DFT results

[PBEsol on HSE06 geometries] monoclinic HfO2, C(O)–Sn(Hf) center, S = 1/2 center of charge -1 and roughly C1 symmetry, on the O site coordinated by 4 Hf at 2.20 Å on average (remark: this charge is never the stable one): combined contribution of all carbon atoms to the net spin magnetisation = 0.67 electrons, combined contribution of all hafnium atoms to the net spin magnetisation = 0.11 electrons, combined contribution of all oxygen atoms to the net spin magnetisation = 0.22 electrons, combined contribution of all tin atoms to the net spin magnetisation = -0.01 electrons
[PBEsol on HSE06 geometries] α-quartz SiO2, C(Si)–S(O) center, charge state -1, total spin 1/2, approximate point group C1 (remark: a lower, rearranged state exists): combined contribution of all carbon atoms to the net spin magnetisation = 0.60 electrons, combined contribution of all oxygen atoms to the net spin magnetisation = 0.34 electrons, combined contribution of all sulfur atoms to the net spin magnetisation = 0.01 electrons, combined contribution of all silicon atoms to the net spin magnetisation = 0.04 electrons
[HSE06] 4H-SiC, germanium at the silicon position neighboring vanadium at the silicon position, 4H polytype, Si(h) and Si(k) sites, q = 0, S = 1/2, symmetry ~Cs: combined contribution of all carbon atoms to the net spin magnetisation = -0.07 electrons, combined contribution of all germanium atoms to the net spin magnetisation = 0.00 electrons, combined contribution of all silicon atoms to the net spin magnetisation = 0.06 electrons, combined contribution of all vanadium atoms to the net spin magnetisation = 1.02 electrons
[r2SCAN on HSE06 geometries] Ge-I, C(Ge)–V(Ge) center, expt. lattice, Q = -3, spin state S = 1/2, point symmetry ≈ Cs: combined contribution of all carbon atoms to the net spin magnetisation = 0.57 electrons, combined contribution of all germanium atoms to the net spin magnetisation = 0.43 electrons